Calculated properties

[PBEsol ΔSCF on r²SCAN+rVV10 geometries] clean Ni(111), surface Ni atom (bonded to 9 Ni, and to N of the adsorbate; 0.1 Å above the adsorbate-free surface's top heavy atom; one of 2 alike) beside the adsorbed product of the step N2H4 → NHNH2* + H* (N2H4 dissociates at a bond to H), adsorbed at an areal density of 1.20/nm² (remark: its calibration, in a metal, may not carry over; the product may have lower forms; about the mean of a spin-split line): Ni 2p3/2 BE (vs. EF, one-point calibration to experiment) = 852.07 eV
[r²SCAN ΔSCF on r²SCAN+rVV10 geometries] clean (010) face of orthorhombic NiSi (Pnma, shortest axis b), surface Ni atom (bonded to 4 Si, and to Zr of the adsorbate; 0.1 Å below the adsorbate-free surface's top heavy atom) beside intact adsorbed Zr(NMe2)4, adsorbed at an areal density of 0.44/nm² (remark: its lab check passed, but had no case like this; the thin slab distorts; the surface is metastable, as it has a lower form; partly dissociated, with a bond stretched by over 18%; its calibration, in a metal, may not carry over): Ni 2p3/2 BE (vs. EF, one-point calibration to experiment) = 853.11 eV